Task: estimate the rev-vdW-DF2 result for substitutional Ir at a lattice site 3.9 Å below the stepped Ru(101̄5) surface (remark: this method missed its lab check on pure metals).
Answer: substitution energy (Ir taken from solid Ir, Ru returned to solid Ru) -0.21 eV

Q: What does r2SCAN+rVV10 give for Nb adatom at a close-packed Ir(100) step (remark: this method missed its lab check on metal adatoms)?
A: The adsorption energy at the step's foot, from the free atom (negative if bound) is -8.676 eV.

Q: What does HSE06 on r2SCAN geometries give for an O atom (bonded to 1 Ga and 2 Zn; 3.14 Å from the defect) at an O vacancy with one H 2.2 Å away (charge -1; as H on metal; the missing O was bonded to 1 Ga and 2 Zn; the metals nearest to the vacant site are Zn at 1.6 Å, Ga at 1.7 Å, Zn at 1.7 Å, Zn at 2.7 Å and Zn at 3.3 Å) in InGaZnO₄ (amorphous) (remark: such values missed their lab check; a learned potential made the glass; it may ionize in a larger cell; metals trap two of the electrons, and in HSE06 such forms are almost never as stable as charge +1)?
A: The quadrupole coupling C_Q of ¹⁷O is 4.22 MHz.

Task: estimate the ωB97X-D3(BJ) result for the TS for the homogeneous vapor-phase exchange of ligands that converts BBr(CH₂CH₃)₂ and Zn(C₂H₅)₂ into B(CH₂CH₃)₃ and Zn(C₂H₅)Br (singlet PES).
Answer: magnitude of the imaginary frequency 198 cm-1 and total Hirshfeld charge on the first reactant's atoms -0.03 e

Q: What does PBEsol give for B at the Hf position (B_{Hf}) in monoclinic hafnium oxide (space group P2₁/c, no. 14) (q = +3, off-site relaxation to a geometry resembling B_i + neighboring vacancy)?
A: The distance from B to O (the 4th nearest O among the neighbors of B and of its starting site) is 1.89 Å, the stretching force constant between B and O (the 4th nearest O among the neighbors of B and of its starting site) is -3.0 eV/Å², the distance from B to O (the 5th nearest O among the neighbors of B and of its starting site) is 2.67 Å, the stretching force constant between B and O (the 5th nearest O among the neighbors of B and of its starting site) is 0.5 eV/Å², the distance from B to O (the 6th nearest O among the neighbors of B and of its starting site) is 2.78 Å and the stretching force constant between B and O (the 6th nearest O among the neighbors of B and of its starting site) is 0.2 eV/Å².

Task: estimate the HSE06 on r2SCAN geometries result for a Ga atom (with a share of the trapped electrons; neighbours O at 1.84, 1.90 and 1.99 Å; nearest metal In at 2.82 Å; 1.6 Å from the defect) at an O vacancy with one H 2.3 Å away (charge -1; as H on metal; the missing O was bonded to 4 In; the metals nearest to the vacant site are Ga at 1.6 Å, In at 2.2 Å, In at 2.3 Å, In at 2.6 Å and In at 3.7 Å) in amorphous In-Ga oxide (In:Ga = 3:1) (remark: such values missed their lab check; a learned potential made the glass; it may ionize in a larger cell; metals trap two of the electrons, and in HSE06 such forms are almost never as stable as charge +1; the sign means little, as η is near 1).
Answer: quadrupole coupling C_Q of ⁷¹Ga 25.7 MHz and field-gradient asymmetry η 0.91

Task: estimate the PBEsol on rescaled r2SCAN geometries result for a C interstitial (Cᵢ) in rhenium (Re) (space group P6₃/mmc, no. 194) (C in its ground-state site, adjacent to 6 Re, carbon reference state: diamond) (remark: the same calculation in r2SCAN missed its lab check on heats of solution).
Answer: solution energy (without zero-point energy) 0.19 eV

Q: What does r2SCAN give for He bound to the Si vacancy in dinickel silicide (Ni₂Si) (space group Pnma, no. 62) (remark: not checked against measurements)?
A: The log10 of the vacancies per host atom needed to trap half of the He (100 °C) is -37.4, the log10 of the vacancies per host atom needed to trap half of the He (400 °C) is -21.1 and the log10 of the vacancies per host atom needed to trap half of the He (800 °C) is -13.6.

Task: estimate the r2SCAN with HSE06 band edges result for Cu at the Ti position (Cu_{Ti}) in tetragonal barium titanate (remark: the perfect host is probably unstable at 0 K; less sure for a partly filled d or f shell; a charge may not be stable; the host's gap is unsure; this method missed its lab check).
Answer: transition level above valence band (0/-1) 0.45 eV and transition level below conduction band (0/-1) 2.86 eV

Task: estimate the rev-vdW-DF2 result for subsurface interstitial N under the Si-terminated MnP-type RhSi(011) surface (axes b < a < c, the most weakly bound atom of an adsorbed layer of 5.1 N atoms/nm² (4 per cell), with the others left on the surface, most stable site 2.15 to 4.3 Å deep).
Answer: vibrational frequency of N in the fixed host (lowest of three modes) 326 cm⁻¹, vibrational frequency of N in the fixed host (middle of three modes) 482 cm⁻¹ and vibrational frequency of N in the fixed host (highest of three modes) 696 cm⁻¹

Q: What does LC-ωPBE-D3(BJ)/SMD//B3LYP-D4 give for the Si-Si bond-breaking attack of NH₂O⁻(aq) on the SiH₂(OH)-SiH₃ cluster model of silicon (with 3 extra explicit water molecules and 1 M etchant, via an associative route) (remark: this method missed its lab check)?
A: The Gibbs energy of the reactant complex relative to the separated reactants (25 °C) is -13.6 kJ/mol, the Gibbs energy of the first transition state relative to the separated reactants (Si-O forms, 25 °C) is 14.5 kJ/mol, the Gibbs energy of the first intermediate relative to the separated reactants (adduct, 25 °C) is -9.1 kJ/mol, the Gibbs energy of the second transition state relative to the separated reactants (Si-Si breaks, 25 °C) is 30.8 kJ/mol, the Gibbs energy of the second intermediate relative to the separated reactants (with the bond broken and a new group on the center, 25 °C) is 9.3 kJ/mol and the Gibbs energy of the third transition state relative to the separated reactants (H transfer, 25 °C) is 11.6 kJ/mol.

Q: What does LDA give for the zinc-blende phase of AlN in which silicon substitutes for 2.08% of the cations and carbon for 2.08% of the anions (σ = 0, single SQS configuration, Al₄₇SiCN₄₇) (remark: the same calculation in HSE06 missed its lab check)?
A: The theoretical band gap (counting any defect levels) is 2.6 eV.

Task: estimate the DD-PBE0 on HSE06 geometries result for a pair made of Ti at the Zr position and interstitial O (Ti_{Zr}–Oᵢ) in monoclinic zirconia (space group P2₁/c, no. 14) (charge +1, spin 1/2, about C1 symmetry, nucleus: Zr with 8 O at 2.10 to 2.37 Å, 2.2 Å from the atom with the most spin) (remark: the isotropic part is numerically unsure by about 3 MHz; the isotropic part lacks core polarization).
Answer: isotropic ⁹¹Zr hyperfine coupling a 8.41 MHz

Q: What does ωB97M-V/SMD//B3LYP-D4 give for the aqueous oxidation of the Cd-S bond of Cd(OH)(H2O)2-SH (a cluster model of CdS) by Br2 (3 further explicit waters, etchant at 1 mol/L, multistep oxidation) (remark: this method missed its lab check; no saddle was found, so a constrained structure stands in for it; includes the metal's uptake of water; the metal may hold too few waters)?
A: The electronic energy of the first transition state relative to the separated reactants (S-Br forms) is -71.5 kJ/mol.

Q: What does DD-PBE0 on HSE06 geometries give for a pair made of Hf at the Al position and a vacancy on the N sublattice (Hf_{Al}–V_{N}) in wurtzite aluminum nitride (charge +1, spin 1/2, about Cs symmetry, nucleus: Al with 4 N at 1.87 to 1.90 Å, 5.34 Å from the atom with the most spin, mean of 2 alike)?
A: The quadrupole coupling eQVzz/h of ²⁷Al is 1.83 MHz and the net spin on the atom (in its Voronoi cell) is 0.006 electrons.

Q: What does r2SCAN with semicore states give for an In atom (bonded to 6 O at 2.16 to 2.34 Å) in a-In–Ga–Zn–O with cation ratio In:Ga:Zn = 2:3:1 (quenched sample no. 3, free of defects) (remark: such values missed their lab check, which had only other elements; a learned potential made the glass)?
A: The quadrupole coupling C_Q of ¹¹⁵In is 109 MHz.